Calculated properties

Formula & Space group & System & Theory & Result \\
\hline
B6NP5 & Pmm2, #25 & - & PBEsol & isotropic aggregate V_P 11.11 km/s; polycrystalline transverse sound velocity 6.907 km/s; Debye temperature from elastic wave velocities 1033 K \\
ScPdSn & P63mc, #186 & - & r²SCAN & volume 20.0 Å³ per atom \\
BaAg2Al & R-3m, #166 & - & HSE06 & computed energy band gap 0.00 eV \\
W5Mo4 & I4/mmm & at 10 GPa & r²SCAN & lowest optical phonon frequency at Γ (imaginary shown as negative) 125.9 cm⁻¹ \\
Hg5Zn2S7 & I-4m2, #119 & - & r²SCAN & E_f -0.43 eV per atom \\
Ag2CdGeCl6 & R3, #146 & on the lattice of Ag2PbGeCl6 & r²SCAN & avg. NN distance r_NN 2.574 Å; avg. NN distance at the Cd site (6 neighbors) 2.727 Å \\
V4MgC2Sb & P-6m2, #187 & - & PBEsol & lowest optical phonon frequency at Γ (imaginary shown as negative) 80.65 cm⁻¹; phonon-induced electrical resistivity parallel to the basal plane at 300 K 76.05 uOhm cm; c-axis electron-phonon resistivity at 300 K 81.14 uOhm cm; electron-phonon coupling constant λ 0.742; electronic mean free path at T = 300 K 2.449 nm \\
Hg4SeTe3 & P3m1, #156 & - & PBEsol & computed energy band gap 0.00 eV \\